DFT results

With PET-OMat-S (machine-learned potential), we obtain for Hf$_{2}$NiCu$_{3}$Al$_{2}$ in P3m1 a K$_{0}$ of 134 GPa.